First-principles data

| compound | symmetry | system | theory | remark | result |
|---|---|---|---|---|---|
| O-site N with added F close to the a-HfO2/a-In2O3 interface | - | within non-crystalline In2O3, 2.3 Å from interface no. 1 | hybrid DFT (HSE06) | one site in one model; its depth differs with its charge; this method missed its lab check | isotropic HFCC (14N) of the atom with the largest spin population, charge state +5 135.7 MHz |
| single interstitial Rh atom in a-GeSe | - | EF at midgap | DFT (r2SCAN) | not checked against measurements; a learned potential made the glass | charge state with the lowest formation energy 0.00 e |
| tungsten nitride WN | Pm-3m | one O atom captured by the N monovacancy, nearest neighbors of O: 4 W | DFT (r2SCAN) | - | smallest ħω of the three localized O modes in a rigid host lattice 44 meV; ħω_2 of O in the frozen host (ω1 ≤ ω2 ≤ ω3) 64 meV; energy of the highest of the three local vibrational modes of O in a frozen host lattice 64 meV |
| h-BN | P6_3/mmc | C_{B}–C_{B} center, at the measured lattice, charge +1, spin 1/2, about C2v symmetry, nucleus: C with 3 N at 1.39 Å, part of the defect and with the most spin, mean of 2 alike | r²SCAN on HSE06 geometries | in a test radical the isotropic part was over 25% off the all-electron value | ¹³C Fermi contact term a 79.3 MHz; axial component b of the carbon-13 hyperfine tensor (A∥ = a + 2b) 43.3 MHz |
| hydroxylated (0001) surface of wurtzite ZnO with 5.6 bridging OH groups per nm² | - | Si atom (bonded to 3 H and N) of intact adsorbed trisilylamine, coverage = 0.92/nm2 | r²SCAN ΔSCF on r²SCAN+rVV10 geometries | not checked against measurements; the slab has an unscreened polarization field; at best metastable, as a reacted form is lower; a bond of the surface opens | Si 2p3/2 core-level shift (CLS) referenced to Si coordinated by 3 H and N in gas-phase SiH3(NSi2H6) -2.96 eV; silicon 2p3/2 initial-state core-level shift relative to Si bonded to 3 H and N in gaseous SiH3(NSi2H6) -1.14 eV; final-state (screening) contribution to the Si 2p3/2 core-level shift relative to Si bonded to 3 H and N in gaseous SiH3(NSi2H6) -1.82 eV |
| ZrSi2 | Cmcm | interstitial O | RPBE | not checked against measurements | ΔEf relative to the most stable O site (Si-rich limit set by E_f = 0 for a native defect) 0.63 eV |
| NbAl3 intermetallic | I4/mmm | Pd_{Al}, lowest-energy inequivalent site, rich limits bounded by the elemental phases or spontaneous vacancy formation, competing compounds not considered | PBEsol on r²SCAN geometries | not checked against measurements | solution energy of Pd under Nb-rich conditions, relative to bulk Pd -0.84 eV; solution energy of Pd under Al-rich conditions, relative to bulk Pd -0.27 eV |
| amorphous In-Ga oxide (In:Ga = 2:1) | - | In atom (bonded to 6 O; 3.50 Å from the defect) at interstitial H (charge +1; as a hydroxyl; nearest metals In at 2.6 Å, In at 2.6 Å, In at 2.8 Å, Ga at 2.8 Å and Ga at 3.0 Å) | LAK on r²SCAN geometries | such values missed their lab check, which had only other elements; a learned potential made the glass; the sign means little, as η is near 1 | nuclear quadrupole interaction constant C_Q(¹¹⁵In) 210 MHz |
| titanium silicide TiSi | Pnma | Rh_{Si}, Δμi ≤ 0 and vacancy E_f ≥ 0 as the only bounds on the rich limits, no limits from other compounds | PBEsol on r²SCAN geometries | not checked against measurements | solution energy of Rh under Ti-rich conditions, relative to bulk Rh -0.52 eV; solution energy of Rh under Si-rich conditions, relative to bulk Rh 1.19 eV |
| free-standing (101) slab of tetragonal (P42/nmc) ZrO2 with 6 cation layers | - | clean film indexed on a 3.6 × 3.6 × 5.2 Å cell, 1 Y_Zr with 1 interstitial H per 45 Å² surface supercell, dopants just beneath the outermost cation layer | r²SCAN on r²SCAN+rVV10 geometries | the same calculation in r2SCAN+rVV10 missed its lab check; the doped film is only metastable with the dopants in the middle | energy change on moving Y from the middle of the film to this layer (negative if favorable) -0.274 eV per Y |
| C | Fd-3m | Ge on C's site next to interstitial C, charge -1, Cs symmetry | HSE06 at r²SCAN's lattice | the defect has a further local mode, which wasn't calculated | smallest bond length r(C–C) in the defect center 1.326 angstrom |
| amorphous In-Zn oxide (In:Zn = 1:1) | - | O atom (bonded to 2 In and 2 Zn; 3.90 Å from the defect) at interstitial H (charge +1; as a hydroxyl; nearest metals Zn at 2.5 Å, Zn at 2.5 Å, In at 2.6 Å, Zn at 2.9 Å and Zn at 2.9 Å) | DFT (r2SCAN) | such values missed their lab check; a learned potential made the glass | ¹⁷O quadrupolar coupling constant C_Q -1.50 MHz; electric field gradient asymmetry parameter 0.80 |
| single oxygen vacancy near the interface between (100)-oriented orthorhombic Hf0.5Zr0.5O2 and the amorphous Al2O3 beneath it | - | 3.3 Å into the orthorhombic Hf0.5Zr0.5O2 layer from interface 1, coordinated by 1 Hf plus 2 Zr | hybrid DFT (HSE06) | one site in one model | total spin magnetisation in charge state 0 0.00 μB; closest Hf···Zr approach across the vacancy at charge state 0 3.48 angstrom |
| V,N-codoped t-ZrO2 (P42/nmc) with 3.12% V on the cation sublattice and 1.56% N on the anion sublattice | - | unstressed, disorder represented by a single Zr31VO63N quasirandom cell | hybrid DFT (HSE06) | not checked against measurements | computed bandgap (counting any defect levels) 4.33 eV |
| SiH2Cl on Cl-precovered (5.7 nm⁻²) Ni-terminated δ-Ni2Si(100), b<a<c | - | cell cross-section 1.05 nm^2 | RPBE//rev-vdW-DF2 | the same calculation in rev-vdW-DF2 missed its lab check on clean surfaces | formation energy w.r.t. SiH4(g) + HCl(g) + H2(g) -1.06 eV; adsorption energy difference from the bare surface (positive if weaker) 0.87 eV |
| corundum (Al2O3) | - | Pt_{Al}, charge 0, spin 1/2, about C1 symmetry, nucleus: Pt with 6 O at 2.00 to 2.19 Å, part of the defect and with the most spin | r²SCAN on HSE06 geometries | transition-metal guests' couplings missed their lab check; the orbital term is left out, and may be large; in a test radical the isotropic part was over 25% off the all-electron value | axial hyperfine parameter b for platinum-195 (defined by A∥ = a + 2b) 248 MHz |
| Li-B co-doped wurtzite ZnO with 4.17% Li and 4.17% B on the cation sites | - | zero stress, single Zn44Li2B2O48 SQS, homogeneous polarization switching via the nonpolar h-BN-like phase | DFT (LDA) | the same calculation in r2SCAN+rVV10 missed its lab check; real films switch at far lower fields | intrinsic Ec from the steepest slope of the path (forward) 23.4 MV/cm; homogeneous-switching coercive field from the path's steepest slope, backward 22.4 MV/cm |
| rutile SnO2(110) fluorinated to a coverage of 9.3 F atoms/nm² | - | reaction Sn* + 4 F* + Ga(NMe2)3(g) → Sn vacancy + SnF3(NMe2)(g) + GaF(NMe2)2(g) at a top Sn atom (originally bonded to 5 O and 1 F), 1.29 nm^2 surface supercell | RPBE//r²SCAN+rVV10 | r2SCAN+rVV10 missed its lab check on which materials etch; sensitive to the slab's thickness | ΔE_rxn per atom removed (overall reaction) 2.15 eV |
| Cu | Fm-3m | ordered alloy with Os on 1 of 16 Cu sites, neutral Cu15Os cell of symmetry Im-3m, in tension along [110], other stresses relaxed | DFT (r2SCAN) | run without spin, though a magnetic state lies lower at the highest stress | energy relative to the unstrained structure at 10% tensile strain 26.4 meV atom⁻¹ |
| m-ZrO2 | - | Ti_{Zr}–Si_{Zr} center, charge -1, spin 1/2, about C1 symmetry, nucleus: Zr with 7 O at 2.07 to 2.25 Å, 3.37 Å from the atom with the most spin | r²SCAN on HSE06 geometries | hardly checked against measurements for such a metal; the isotropic part lacks core polarization; in a test radical the isotropic part was over 25% off the all-electron value | ⁹¹Zr anisotropic hyperfine coupling constant b (A∥ = a + 2b) 0.27 MHz |
| RuAl | Pm-3m | Zr migration by the vacancy mechanism, on Al's site, paired with a vacancy of Al | optB86b-vdW on r²SCAN geometries | not checked against measurements; a structure wasn't relaxed in its final electronic state; the vacancy wasn't relaxed in its final electronic state; in the lowest pair an atom of Ru has filled the Al vacancy and left its own site empty | Eb(solute–vacancy), with Eb > 0 for attraction 0.11 eV |
| NH2NH adsorbed on Rh(111) precovered with 3.0 PF3 per nm² | - | 1.01 nm² cell | rev-vdW-DF2 | this method missed its lab check on clean surfaces | E_form using NH3 gas and H2 gas as references 0.31 eV; adsorption energy difference from the bare surface (positive if weaker) -0.14 eV |
| *CHCHCCHCCH → *CHCHCCHCC + *H over Ir(100) | - | - | optB88-vdW//rev-vdW-DF2 | not checked against measurements | reaction energy for separately adsorbed reactants and products 0.25 eV |
| OsAl intermetallic | Pm-3m | Be_{Al} | DFT (r2SCAN) | not checked against measurements | Be impurity formation energy, referenced to bulk Be and bulk Al 1.27 eV |